{"compound": "ordered ZnGeP₁.₅Sb₀.₅", "space_group": "C2", "method": "r2SCAN+SOC", "energy of formation [eV/atom]": -0.19}
{"compound": "ordered HgGe₀.₅Si₀.₅As₂", "space_group": "I-42m", "method": "BEEF-vdW", "energy of formation [eV/atom]": 0.17}
{"compound": "Co₂Ni₂Ga₃Hg intermetallic", "space_group": "Fmmm", "method": "PBEsol", "energy of formation [eV/atom]": -0.14}
{"compound": "ordered SrZn₀.₅Cd₁.₅GeSi", "space_group": "C2", "method": "PBEsol", "energy of formation [eV/atom]": -0.30}
{"compound": "ordered SrSe₀.₂S₀.₆Te₀.₂", "space_group": "Cm", "method": "PBEsol", "energy of formation [eV/atom]": -2.05}
{"compound": "HgPdAu₆ intermetallic", "space_group": "I4/mmm", "method": "BLYP", "energy of formation [eV/atom]": -0.07}
{"compound": "tin cadmium telluride (SnCd₃Te₄)", "space_group": "I-42m", "method": "LDA", "energy of formation [eV/atom]": -0.21}
{"compound": "silver phosphide (AgP₂)", "space_group": "P2₁/c", "method": "r2SCAN", "energy of formation [eV/atom]": -0.05, "measured": "formation enthalpy = -11 kcal/mol, or -0.159 eV/atom (298 K)"}